Computed values

cubic indium sesquioxide, indium-site gallium, on the In site with 6 O neighbours at a mean 2.18 Å, net spin 1 μB at charge +1 and 0 μB at charge 0 by hybrid DFT (HSE06) -> mass-weighted displacement ΔQ between the charge states (+1/0) 2.93 amu^½ Å, largest displacement of an atom between the charge states (+1/0) 0.21 Å
fcc-Rh(111)/bcc-Mo(110) (2 ML)/fcc-Rh(111) junction, listed from the bottom up, matched at 6:5:6 surface cells, strained by up to 3%, each crystal's close-packed rows turned from the last one's by 19° then 19°, the two leads twinned by RPBE (remark: the same calculation in r2SCAN missed its lab check; an idealized interface) -> work of adhesion (between the Mo and the upper Rh) 3.96 J/m²
methylated amorphous SiO2 (a model of SiOCH), with 2.8 Si-CH3 and 1.4 OH per nm², reaction O-H* + HfCp(OMe)3 → O-Hf(OMe)3* + CpH (HfCp(OMe)3 = (cyclopentadienyl)trimethoxohafnium), 1.45 nm² cell by r2SCAN+rVV10 (remark: this method missed its lab check on barriers; one patch of a glass that a learned potential made; the slab may have a lower form) -> activation barrier (from the adsorbed state) 1.00 eV, transition-state energy (relative to the separated reactants) -0.14 eV
dinickel silicide (Ni2Si) (No. 62), interstitial fluorine atom, most stable site, F next to 1 Si and 3 Ni by DFT (r2SCAN) -> shortest F-Si distance 1.73 Å, shortest F-Ni distance 2.04 Å, distance of F from the nearest ideal Si site 1.30 Å
Ru(0001) with adsorbed cyclo-C(CH2CH3)CH2CH2CH2CH2 by RPBE//rev-vdW-DF2 (remark: the same calculation in rev-vdW-DF2 missed its lab check; some starts fell apart, so it may be short-lived) -> formation energy (against CH4(g) and H2(g)) 7.26 eV
gas-phase reaction Zr(NMe2)2(OiPr)2 → Zr(NMe2)2(OiPr) + OiPr by a collision-limit estimate on CCSD(T)//PBE0-D3(BJ) (remark: not checked against measurements) -> log10 of an upper bound on the high-pressure rate constant in s⁻¹ (200 °C) -34.6, log10 of an upper bound on the high-pressure rate constant in s⁻¹ (300 °C) -25.1, log10 of an upper bound on the high-pressure rate constant in s⁻¹ (400 °C) -18.4
amorphous HfO2 with 6.7 OH per nm², dichlorobis(cyclopentadienyl)hafnium adsorbed on a full inhibitor layer of bis(dimethylamino)dimethylsilane (bound by SiMe2(NMe2)2 + H* → SiC4H12N* + C2H7N; 1.7 per nm²), less one molecule per cell,, 1.19 nm² cell by ωB97M-V//r2SCAN+rVV10 (remark: not checked against measurements; one patch of a glass that a learned potential made) -> molecular adsorption energy (negative if bound) -1.46 eV
hydroxylated α-Al2O3(0001) slab bearing 15.3 bridging OH per square nanometer of surface, band of the Si-Cl stretch of Cl bonded to Si (mixed with the motion of the slab's own bonds; one mode per cell) at the reacting site after the step O-H* + SiH2Cl2 → O-SiH2Cl* + HCl, 1.4 nm² cell by r2SCAN+rVV10 (remark: the product may have lower forms; less sure, as it couples to atoms that were held) -> share of the named motion in the band 43 %
non-crystalline In–Ga–Zn oxide with [In]:[Ga]:[Zn] = 3:1:2, O atom (neighbours Ga at 1.91 Å (which has 4 O), Zn at 2.05 Å (4 O), Zn at 2.09 Å (4 O), In at 2.22 Å (4 O); 3.13 Å from the defect) at an O vacancy (charge +1; the missing O was bonded to 2 In and 1 Ga; nearest metals Ga at 1.7 Å, In at 2.1 Å, In at 2.4 Å, Ga at 3.4 Å and Zn at 3.5 Å) by LAK on r2SCAN geometries (remark: a learned potential made the glass; this form is never the stable one in HSE06) -> net s spin on the atom (in its PAW sphere) 0.005 electrons, net p spin on the atom (in its PAW sphere) 0.042 electrons
antipolar orthorhombic (Pbca) ZrO2 co-doped with 3.12 cat.% Al and 3.12 cat.% Ta, stress-free, one quasi-random Zr30AlTaO64 cell by r2SCAN+rVV10 -> mean Bader charge of Al 2.60 e, mean Bader charge of Zr 2.69 e, mean Bader charge of Ta 3.04 e, mean Bader charge of O -1.35 e
S substituting for Si at the tetragonal MoSi2(110)/Ta-terminated WC-type TaN(0001) coincidence interface, one solute atom per 0.71 nm², matched at 4:9 surface cells, rotated by 0.1°, TaN strained by 2.8% and 2.5% by DFT (r2SCAN) (remark: not checked against measurements; an idealized interface, with no sites tried inside the TaN) -> segregation energy from a substitutional site in bulk MoSi2 (negative if bound) (most stable site) -1.09 eV
initially clean Al(110) after adsorption of 6.7 S atoms per nm², reaction 1/2 S2(g) → S(surface), 0.90 nm² cell by r2SCAN+rVV10 (remark: this method missed its lab check; a rebuilt layer, which a real surface needn't reach) -> mean reaction energy (from zero up to this coverage) -2.74 eV, mean reaction energy (from 4.4 per nm² up to this coverage) -2.84 eV